Simulation summary

| Crystal | Method | Remark | Thermodynamic threshold energy at 0 K [eV] |
|---|---|---|---|
| electron-induced heterolytic cleavage SiHCl₂ → SiHCl⁺ + Cl⁻ in the gas phase | CCSD(T)//ωB97X-D3(BJ) | not checked against measurements | 8.93 |
| gas-phase dissociative electron attachment e⁻ + MoEtCl4 → MoCl4 + C2H5⁻ | PBE0-D3(BJ)//ωB97X-D3(BJ) | not checked against measurements | 1.29 |